Calculated properties

bare m-HfO₂(1̄11) surface, surface Hf atom (bonded to 6 O and H; 1.1 Å below the adsorbate-free surface's top heavy atom) beside intact adsorbed B2H6, coverage 0.76 per nm²
functional: r2SCAN on r2SCAN+rVV10 geometries
remark: at best metastable, as a reacted form is lower
Bader charge on Hf in the ground state: 2.62 e
Q_Bader of Hf (final state, incl. core-hole charge): 2.74 e